## Ca2TiGeN4 (space group I-4, no. 82), -1% uniaxial strain parallel to [100]
PBEsol results
V/N: 13.5 Å³ per atom

## ordered Ta0.5Nb0.5WMo (space group Amm2, no. 38), ε_biax = +1.6% in the (100) plane
PBEsol results
V/N: 16.4 Å³ per atom